Simulation summary

Q: What does rev-vdW-DF2 give for MoS₆SnTa (P3m1)?
A: The formation energy from the elements is -0.7 eV per atom.

Q: What does r²SCAN+SOC give for Br₆K₂Ta (Fm3̄m) (under uniaxial strain of +1.2% in the [110] direction)?
A: The computed energy band gap is 0.0 eV.

Task: estimate the TPSS result for FeNiP (P-62m).
Answer: formation energy from the elements -0.5 eV per atom

Task: estimate the AM05 result for AlCuTe₂ (Pmn2₁) (remark: doubtful: it includes the strain energy of another functional's geometry).
Answer: formation energy from the elements -0.2 eV per atom